Computed values

* (2×1)-reconstructed Si(100) carrying one F on every dimer atom, etch step F2(g) → F (on a further Si) + F (on the site's own Si and its neighbour Si), with the surface's Si-Si parted (the first reaction of F2 near the Si-O back bond of (*O)(*Si)(*SiF)SiF; O inserted in one of its back bonds), 1.18 nm^2 surface supercell: transition-state theory on HSE06-D3(BJ)//r2SCAN+rVV10 (remark: r2SCAN+rVV10 missed its lab check on barriers; another bond may react more easily) log10 of the rate of crossing the barrier in s⁻¹ (from the gas at 1 Torr, per free site, 25 °C) 3.4, log10 of the rate of crossing the barrier in s⁻¹ (from the gas at 1 Torr, per free site, 250 °C) 3.5, log10 of the rate of crossing the barrier in s⁻¹ (from the gas at 1 Torr, per free site, 600 °C) 3.8